DFT results

compound; system; method; result
gaseous RhBr2; -; ωB97M-V//PBE0-D3(BJ); ground-state multiplicity 4
gaseous Al(OH)2⁻; anion of: dihydroxoaluminium; ωB97M-V//ωB97X-D3(BJ); ground-state spin multiplicity (2S + 1) 1